DFT results

Crystal  Space group  Method  Result
Sc2RhGa3  Fmmm, orthorhombic  r²SCAN  Rh-site Vzz 12.2 ×10²¹ V/m²; asymmetry parameter of the electric field gradient at Rh 0.16
RaYb2CoO5  Immm, orthorhombic  r²SCAN+U  Ra-site Vzz -28.0 ×10²¹ V/m²; asymmetry parameter of the electric field gradient at Ra 0.27; Co-site Vzz 12.9 ×10²¹ V/m²; asymmetry parameter of the electric field gradient at Co 0.24; Co quadrupolar coupling magnitude 131 MHz; max. NQR freq. (Co) 27.8 MHz
Ag2InGaTe4  I-42m, tetragonal  r²SCAN+rVV10  Ag-site Vzz -2.92 ×10²¹ V/m²; asymmetry parameter of the electric field gradient at Ag 0.00; In-site Vzz 2.75 ×10²¹ V/m²; asymmetry parameter of the electric field gradient at In 0.00; In quadrupolar coupling magnitude 51.4 MHz; max. NQR freq. (In) 8.56 MHz
InSeI  P3m1  r²SCAN+rVV10  In-site Vzz 7.23 ×10²¹ V/m²; asymmetry parameter of the electric field gradient at In 0.00; In quadrupolar coupling magnitude 135 MHz; max. NQR freq. (In) 22.5 MHz; Se-site Vzz -10.8 ×10²¹ V/m²; asymmetry parameter of the electric field gradient at Se 0.00
KInThBr6  P-31c, trigonal  r²SCAN+rVV10  K-site Vzz 0.74 ×10²¹ V/m²; asymmetry parameter of the electric field gradient at K 0.00; K quadrupolar coupling magnitude 1.08 MHz; max. NQR freq. (K) 0.539 MHz; In-site Vzz 1.69 ×10²¹ V/m²; asymmetry parameter of the electric field gradient at In 0.00
MgZrPd6  P4/mmm  r²SCAN  Mg-site Vzz 0.10 ×10²¹ V/m²; asymmetry parameter of the electric field gradient at Mg 0.00; Mg quadrupolar coupling magnitude 0.479 MHz; max. NQR freq. (Mg) 0.144 MHz; Zr-site Vzz -0.61 ×10²¹ V/m²; asymmetry parameter of the electric field gradient at Zr 0.00
GaTi4Se8  F-43m, cubic  r²SCAN  Ga-site Vzz -0.04 ×10²¹ V/m²; Ti-site Vzz 1.79 ×10²¹ V/m²; asymmetry parameter of the electric field gradient at Ti 0.04; Ti quadrupolar coupling magnitude 10.7 MHz; max. NQR freq. (Ti) 2.29 MHz
C8H4N16O2  P2_1/c, monoclinic  r²SCAN+rVV10  O-site Vzz 19.6 ×10²¹ V/m²; asymmetry parameter of the electric field gradient at O 0.44; O quadrupolar coupling magnitude 12.1 MHz; max. NQR freq. (O) 3.51 MHz
Ba3Fe2WO9  P-3m1, trigonal  r²SCAN+U  Fe-site Vzz 1.66 ×10²¹ V/m²; asymmetry parameter of the electric field gradient at Fe 0.00; W-site Vzz 1.01 ×10²¹ V/m²; asymmetry parameter of the electric field gradient at W 0.00
Rb2ScGaBr6  R-3, rhombohedral  r²SCAN+rVV10  Br-site Vzz 14.3 ×10²¹ V/m²; asymmetry parameter of the electric field gradient at Br 0.08; Br quadrupolar coupling magnitude 106 MHz; max. NQR freq. (Br) 53.3 MHz
beta-quartz GeO2  P6222  r²SCAN  Ge-site Vzz 0.79 ×10²¹ V/m²; asymmetry parameter of the electric field gradient at Ge 0.47; Ge quadrupolar coupling magnitude 3.73 MHz; max. NQR freq. (Ge) 0.611 MHz; O-site Vzz 14.1 ×10²¹ V/m²; asymmetry parameter of the electric field gradient at O 0.21
Ba2(CO3)F2  Pbcn  r²SCAN  F-site Vzz -0.91 ×10²¹ V/m²; asymmetry parameter of the electric field gradient at F 0.80
BaCaHgCl6  P-31c, trigonal  r²SCAN+rVV10  Ba-site Vzz -0.28 ×10²¹ V/m²; asymmetry parameter of the electric field gradient at Ba 0.00; Ba quadrupolar coupling magnitude 1.61 MHz; max. NQR freq. (Ba) 0.804 MHz; Ca-site Vzz 0.116 ×10²¹ V/m²; asymmetry parameter of the electric field gradient at Ca 0.00
YScSi4CN6  P63mc  r²SCAN  Y-site Vzz -0.187 ×10²¹ V/m²; asymmetry parameter of the electric field gradient at Y 0.00; Sc-site Vzz -1.04 ×10²¹ V/m²; asymmetry parameter of the electric field gradient at Sc 0.00; Sc quadrupolar coupling magnitude 5.52 MHz; max. NQR freq. (Sc) 1.18 MHz
Zr3Co2Zn  P4/mmm  r²SCAN  Co-site Vzz -0.55 ×10²¹ V/m²; asymmetry parameter of the electric field gradient at Co 0.00; Co quadrupolar coupling magnitude 5.60 MHz; max. NQR freq. (Co) 1.20 MHz; Zn-site Vzz 0.59 ×10²¹ V/m²; asymmetry parameter of the electric field gradient at Zn 0.00
FrH4I3  C2/m, monoclinic  r²SCAN+rVV10  Fr-site Vzz 8.05 ×10²¹ V/m²; asymmetry parameter of the electric field gradient at Fr 0.58